formula & symmetry & functional & remark & electron effective mass [m0] \\
\hline
chalcopyrite AgSe2Tl & - & HISS & - & 0.05 \\
CrLiSe2 & R3m & hybrid DFT (HSE06) & - & 0.57 \\
AgBaO4 & P-1 & DFT (r2SCAN) & - & 2.21 \\
BaBi2Mg2O8 & R-3 & DFT (PBEsol) & - & 0.28 \\
Cd2O2PbS2Sr & P3m1 & rev-vdW-DF2 & - & 0.28 \\
Ga2Ge2STe & P2/m & r²SCAN+rVV10 & doubtful & 0.14 \\
Cu2O2S2ScY & P4mm & TASK & - & 1.87 \\
LaYGeMoO8 & I-4 & r²SCAN+D3(BJ) & doubtful & 2.77 \\
AuInTe2 & I-42m & mBEEF & - & 0.28 \\
aluminum niobate (AlNbO4) & P21212 & DFT (r2SCAN) & - & 1.35 \\
HKSZn & R-3m & optB88-vdW & - & 0.25 \\
AlPSeZn & R3m & DFT (PBEsol) & doubtful & 0.14 \\
Cl6RbScZn & P312 & DFT (r2SCAN) & doubtful & 2.23 \\
Ba2CuFO2 & R-3m & DFT (r2SCAN) & - & 1.16 \\
AlBiHNa & P63mc & DFT (PBEsol) & - & 0.06 \\
sodium metaborate (NaBO2) & Cc & DFT (r2SCAN) & - & 0.60 \\
AuCu3O2 & P2 & DFT (r2SCAN) & - & 1.23 \\
Hg2Mg4SSe4Te & Cm & hybrid DFT (HSE06) & - & 0.15 \\
AsBr2Ca3I & P4/mmm & WC & - & 0.35 \\
Hg2I2P & P-1 & r²SCAN+D3(BJ) & doubtful & 0.53 \\
As3BiS6 & Pmc21 & r²SCAN+D3(BJ) & - & 0.39 \\
KBrCl2 & R-3m & hybrid DFT (HSE06) & - & 1.00 \\
AlAsGa4Sb4 & Imm2 & DFT-LDA & doubtful: the gap is so narrow that the bands may be inverted & 0.02 \\
KGaGeSe4 & I-4 & HISS & - & 0.38 \\
Br3Fr2I2K3 & C2/m & DFT (r2SCAN) & - & 0.37 \\
BiInSb2Se6 & Cm & r²SCAN+D3(BJ) & - & 0.24 \\
AlSb3Nb4O16 & P1 & r²SCAN+D3(BJ) & doubtful & 1.46 \\
CuI2Li4N & Immm & DFT (r2SCAN) & - & 0.42 \\
HfO10Ta2W & P4mm & DFT (r2SCAN) & - & 1.02 \\
strontium hexafluoroplumbate (SrPbF6) & P312 & DFT-LDA & - & 0.94 \\
Hg2S5SeZn4 & R3m & TASK & - & 0.20 \\
H6LaNaRu & F-43m & DFT (PBEsol) & - & 0.69 \\